Calculated properties

DFT (PBEsol) run on Sn diffusion along the Σ5(310)[001] STGB in fcc Rh (remark: the same calculation in r2SCAN missed its lab check) finished: Sn_Rh–V_Rh pair migration barrier along [001] = 1.48 eV, Sn_Rh–V_Rh pair migration barrier along [1-30] = 1.53 eV, energy barrier for Sn interstitial or interstitialcy migration along [001] = 1.49 eV